Computed values

Crystal; Symmetry; Case; Method; Remark; Result
Ge2P2Te; -; 2D sheet, -1.2% in-plane biaxial strain; GGA-PBEsol; -; lowest zone-center optical phonon frequency (negative if imaginary) 15.52 1/cm
monoclinic CsSrCl3 (cesium strontium chloride); Cm; uniaxial strain ε = +0.75% along [100]; GGA-PBEsol; -; average Poisson strain -0.270 %
HfSSe; P3m1; -1.5% uniaxial strain along [1-100]; rev-vdW-DF2; -; lowest zone-center optical phonon frequency (negative if imaginary) 97.59 1/cm
tetragonal GdRuNiSi2 (gadolinium ruthenium nickel silicide); I-4m2; uniaxial strain ε = +2.25% along [001]; SevenNet-l3i5 (machine-learned potential); -; "elastic strain energy 3.011 meV/atom; uniaxial stress (tension positive) 2.633 GPa"
tetragonal Mn6PtNiN2 (manganese platinum nickel nitride); P4/mmm; (001) plane strained biaxially by -1.2%; DFT-LDA; -; strain component in the direction normal to (001) 0.586 %
tetragonal Pb2RuSnO6 (lead ruthenium tin oxide); P4/mmm; -; MACE-MPA-0 (machine-learned potential); without LO-TO splitting; highest optical phonon frequency at Γ 704 1/cm
tetragonal ordered CoGe0.4Si0.6; P4/mmm; at 8 gigapascals; GGA-PBE; -; net magnetic moment μ 0.29 Bohr magnetons per atom
monoclinic TaNbO5 (tantalum niobium oxide); Pm; -2.25% strain along the [100] axis, no transverse cell relaxation; GGA-PBE; -; "nearest-neighbor distance averaged over all atoms 1.924 Å; shortest O–X distance (X in the first shell) 1.870 Å; largest O–ligand distance in the first coordination shell 2.197 Å"